Simulation summary

Lu₃SnSe₂ (space group Immm)
functional: r²SCAN
mass density: 9.04 g/cm³
energy relative to competing phases: 43 meV atom⁻¹
cohesive energy (E_coh): 5.01 eV atom⁻¹
density of states at the Fermi energy: 0.27 per eV per atom

Y2Ge3 (space group Fmmm)
functional: r²SCAN
ΔHf: -0.83 eV atom⁻¹